DFT results

Q: What does transition-state theory on optB88-vdW//r2SCAN+rVV10 give for the reaction Hf(NMe2)4 → C8H23HfN4* + H* (by C-H scission, on the surface's metal atoms; Hf(NMe2)4 = tetrakis(dimethylamido)hafnium) at a full inhibitor layer of aniline (bound by aniline → C6H6N* + ½ H2; 3.9 per nm²) on O-precovered Mo(110) (θ = 0.5 ML, threefold hollows, 2×1 structure) (surface cell area 1.82 nm², p = 10 Pa) (remark: not checked against measurements; a product has no bond to the surface, and might desorb; the inhibitors move aside, over an unknown barrier; with estimated vibrations)?
A: The base-10 logarithm of the reverse rate coefficient in s⁻¹ at 250 °C is 8.1.

Q: What does transition-state theory on optB88-vdW//r2SCAN+rVV10 give for H2 adsorbed on amorphous MoO3 with 4.1 OH per nm² (a model of molybdenum's native oxide), carrying the product of Ru(chd)(CO)3 → Ru(chd)(CO)2* + CO (surface cell area 1.46 nm², p = 10 Pa) (remark: not checked against measurements; one patch of a glass that a learned potential made; the precursor's own reaction is doubtful)?
A: The log₁₀ of the equilibrium fractional surface coverage of the undissociated molecule at 250 °C, reactions excluded is -8.6.

Task: estimate the transition-state theory on optB88-vdW//r2SCAN+rVV10 result for the reaction O-H* + Ru(EtCp)2 → O-Ru(EtCp)* + EtCpH (Ru(EtCp)2 = bis(ethylcyclopentadienyl)ruthenium) at a full inhibitor layer of (dimethylamino)dimethyl(3,3,3-trifluoropropyl)silane (bound by SiMe2(C2H4CF3)(NMe2) + H* → SiC5H10F3* + C2H7N; 2.1 per nm²) on amorphous SiO2 with 4.1 OH per nm² (1.45 nm² cell, gas at 10 Pa) (remark: not checked against measurements; an unconfirmed saddle; one patch of a glass that a learned potential made; the separated products may be too high; the slab has a lower form; with estimated vibrations).
Answer: common logarithm of the net per-site reaction rate in s⁻¹ at 150 °C, competition from other reactions ignored -23.5, common logarithm of the net per-site reaction rate in s⁻¹ at 250 °C, competition from other reactions ignored -19.6 and common logarithm of the net per-site reaction rate in s⁻¹ at 350 °C, competition from other reactions ignored -17.0

Task: estimate the transition-state theory on optB88-vdW//r2SCAN+rVV10 result for the reaction C4H11O3Si* + H* → C4H10 + H2O3Si* at a full inhibitor layer of butyltrihydroxysilane (bound by Si(nBu)(OH)3 + OH* → SiC4H11O3* + H2O; 4.2 per nm²) on amorphous HfO2 with 6.7 OH per nm² (1.19 nm² cell) (remark: r2SCAN+rVV10 missed its lab check on layers' densities and losses; a higher saddle may lie on the way; one patch of a glass that a learned potential made; other bonds change too; with estimated vibrations).
Answer: 250 °C rate constant in the forward direction, as log10(k/s⁻¹) -12.3

Q: What does transition-state theory on rev-vdW-DF2//r2SCAN+rVV10 give for the reaction Hf(NMe2)4 → C8H23HfN4* + H* (by C-H scission; Hf(NMe2)4 = tetrakis(dimethylamido)hafnium) at a full inhibitor layer of FC6H4NH2 (bound by FC6H4NH2 → C6H5NF* + ½ H2; 2.7 per nm²), less one molecule per cell, on clean (110) facet of W (surface cell area 1.48 nm², p = 10 Pa) (remark: not checked against measurements; with estimated vibrations)?
A: The Arrhenius activation energy E_a with the adsorbed state as initial state, T = 250 °C is 0.22 eV, the log10 of the first-order rate constant for reaction of the adsorbed species, in s⁻¹, at 250 °C is 11.0, the base-10 logarithm of the reverse rate coefficient in s⁻¹ at 250 °C is 4.4 and the decadic logarithm of the reaction probability per incident molecule at 250 °C is -3.5.

Q: What does optB88-vdW//r2SCAN+rVV10 give for the reaction HfI4 → HfI3* + I* at a full inhibitor layer of butylphosphonic acid (bound by BuPO3H2 → PC4H10O3* + ½ H2; 5.4 per nm²), less one molecule per cell, on clean (111) facet of Cu (simulation cell cross-section 1.48 nm²) (remark: not checked against measurements; a lower path may exist; from a constrained structure, not a true saddle; the inhibitors move aside, over an unknown barrier; the reference layer relaxed to a lower form; the top may be a constrained point on the way into the layer)?
A: The E_TS − E(separated reactants) is 1.87 eV and the ΔE‡ shift of the TS level by the inhibitor (inhibited − uninhibited, best site on each) is 3.83 eV.

Task: estimate the transition-state theory on r2SCAN+rVV10 result for bis(ethylcyclopentadienyl)ruthenium adsorbed on a full inhibitor layer of phenol (bound by phenol → C6H5O* + H*; 1.7 per nm²) on amorphous Si3N4 with 4.3 NH2 and 4.3 NH per nm² (1.16 nm² cell) (remark: not checked against measurements; one patch of a glass that a learned potential made; the slab has a lower form; with estimated vibrations).
Answer: activation energy of non-dissociative desorption at 250 °C (Arrhenius) 0.96 eV, base-10 logarithm of the Arrhenius A factor for non-dissociative desorption in s⁻¹ at 250 °C 18.2, log10[k_des,mol (s⁻¹)] at 150 °C 6.8, log10[k_des,mol (s⁻¹)] at 250 °C 9.0 and log10[k_des,mol (s⁻¹)] at 350 °C 10.5

Q: What does transition-state theory on rev-vdW-DF2//r2SCAN+rVV10 give for tricarbonyl(trimethylenemethane)ruthenium adsorbed on a full inhibitor layer of pinacolborane (bound by HBpin → HBpin*; 2.2 per nm²), less one molecule per cell, on clean TiN(100) surface (simulation cell cross-section 1.78 nm²) (remark: not checked against measurements; its electronic state is in doubt; the inhibitors move aside, over an unknown barrier; with estimated vibrations)?
A: The activation energy of non-dissociative desorption at 250 °C (Arrhenius) is 1.00 eV, the log10[k_des,mol (s⁻¹)] at 150 °C is 7.4, the log10[k_des,mol (s⁻¹)] at 250 °C is 9.7 and the log10[k_des,mol (s⁻¹)] at 350 °C is 11.2.